Simulation summary

With HSE06, we obtain for a neutral C vacancy in Si5CGe4 in I-4 (40-atom cell, from the pure elements) (remark: doubtful: it includes the strain energy of another functional's geometry) a defect formation energy of 2.83 eV. Calculations on the point defect In$_{Cu}$ (site 2 of 3) in gamma-copper molybdate (1 of 6 replaced) with r2SCAN+rVV10 yield a net spin moment of the cell of 4 μB and a largest spin moment on one atom of 0.620 μB. With LDA, we obtain for a (0 1 0)-oriented OsPuB$_{4}$ surface in #65 (9.4 Å thick film) (remark: not the ground state) a surface energy of 3.14 J/m². With r²SCAN, we obtain for a (11$\bar{2}$0)-oriented GaNiTa surface in #187 (8.2 Å thick film) a theoretical band gap of 0.00 eV.